Calculated properties

According to r²SCAN+U, MgNiO₂(101) surface [I4₁/amd] (NiO-terminated, with MgO beneath) has a local magnetic moment of the topmost Ni atoms of 1.59 μ_B.

At the r²SCAN level, Zr₃Cr₂Ga₆(011) surface [Pmmn] (terminated by a half-occupied layer of Cr, with Ga beneath) shows a local magnetic moment of the topmost Cr atoms of 3.59 μ_B.

At the r²SCAN level, the (112) surface of Mn3B4 [Immm] (ending in B over MnB) shows a local magnetic moment of the topmost Mn atoms of 2.83 μ_B.

According to r²SCAN, WCo₃(010) surface [Pmmn] (terminated by a half-occupied layer of Co, with WCo beneath) has a local magnetic moment of the topmost Co atoms of 1.96 μ_B.

According to r²SCAN+U, perovskite YVO₃(100) surface [Pnma] (terminated by 2 O, with Y beneath) has a local magnetic moment of the topmost V atoms of 1.43 μ_B.

At the r²SCAN level, CoGe(001) surface [Pnma] (Ge-terminated, with Co beneath) shows a local magnetic moment of the topmost Co atoms of 1.05 μ_B.

According to r²SCAN, Fe₇Ir(101) surface [P4/mmm] (terminated by a half-occupied layer of Fe, with 2 Fe and FeIr beneath) has a local magnetic moment of the topmost Fe atoms of 3.03 μ_B and a local magnetic moment of the topmost Ir atoms of 0.72 μ_B.

At the r²SCAN level, FeB(001) surface [I4₁/amd] (Fe-terminated, with B beneath) shows a local magnetic moment of the topmost Fe atoms of 1.79 μ_B.

According to r²SCAN, beta-AgCuPO₄(001) surface (Cu-terminated, with 2 O beneath) has a local magnetic moment of the topmost Cu atoms of 0.61 μ_B.

At the r²SCAN level, FeIr₃(110) surface [Pm3̄m] (terminated by a half-occupied layer of Ir, with FeIr beneath) shows a local magnetic moment of the topmost Fe atoms of 3.35 μ_B.

At the r²SCAN+U level, thortveitite-type Mn₂P₂O₇(111̄) surface (terminated by a half-occupied layer of O, with O and Mn beneath) shows a local magnetic moment of the topmost Mn atoms of 4.06 μ_B.

According to r²SCAN, Fe₃Co(100) surface [I4/mmm] (Fe₃Co-terminated, with Fe₃Co beneath) has a local magnetic moment of the topmost Fe atoms of 3.00 μ_B and a local magnetic moment of the topmost Co atoms of 1.96 μ_B.